Calculated properties

Task: estimate the r²SCAN+rVV10 result for RbCrSe2 in No. 166.
Answer: highest hole effective mass in any crystal direction 6.43 m_e, energy separation between the highest and second-highest valence bands at the VBM k-point 0.00 eV, smallest vertical gap to the next band up among states near the conduction band edge 0.76 eV and minimum energy spacing between the highest and second-highest valence bands near the band edge 0.00 eV

Task: estimate the G₀W₀@r²SCAN (with r²SCAN's spin-orbit coupling added) result for CdSb2O6 in No. 162.
Answer: calculated min. direct gap (G0W0, incl. SOC) 4.40 eV and calculated Eg,dir − Eg (G0W0+SOC) 0.30 eV

Task: estimate the time-dependent LDA result for AlPS4 in No. 16.
Answer: TDDFT principal electron energy-loss peak position 18.7 eV

Q: What does a learned potential, harmonic, on a structure that the potential relaxed and DFT didn't give for K4CuO2Br in No. 65?
A: The MLIP-predicted lowest ω_opt(Γ) (< 0 if imaginary) is 74 cm-1, the highest Γ-point phonon frequency without LO-TO splitting (machine-learning potential) is 604 cm-1, the lowest phonon frequency at cell-doubling wavevectors from a machine-learning potential (negative if imaginary) is 15 cm-1, the imaginary soft-mode frequency from an ML potential (most negative value, 0 if none) is 0 cm-1, the maximum phonon frequency (machine-learning potential) is 651 cm-1 and the ⟨ωph⟩ (ML potential) is 176 cm-1.

Task: estimate the r2SCAN result for Hg3TeO6 in Ia-3.
Answer: density 8.76 g/cc, energy relative to the most stable decomposition products -34 meV/atom and cohesive energy (E_coh) 2.78 eV/atom

Q: What does r²SCAN+D4 with spin-orbit coupling give for BiSbBr2 in No. 12 (element: Bi)?
A: The main component Vzz of the bismuth EFG tensor is -129.11 10²¹ V/m², the ηQ(Bi) is 0.00, the absolute value of the ²⁰⁹Bi quadrupole coupling eQV_zz/h is 1317.4 MHz and the highest ²⁰⁹Bi NQR frequency is 219.6 MHz.

Task: estimate the PBEsol result for MgPd2Hg in No. 123.
Answer: phonon-limited resistivity along the most conductive direction at 300 K 3.64 uOhm cm, ratio of the largest to the smallest principal resistivity 1.59, Ziman resistivity ρe-ph at T = 77 K 0.96 uOhm cm, temperature coefficient of resistivity (TCR) due to electron-phonon scattering at 300 K 0.35 % per K, τ_Drude(300 K) 23.5 fs and ħω_p (PBEsol) 6.56 eV

Task: estimate the r²SCAN+rVV10 result for Sr2AgPBr2 in No. 166.
Answer: calculated Kane energy EP of the lowest direct interband transition 6.07 eV